Simulation summary

crystal & symmetry & functional & heat of formation [eV per atom] \\
\hline
InBaNaTe$_3$ & P2$_1$/m, monoclinic & r2SCAN+rVV10 & -1.15 \\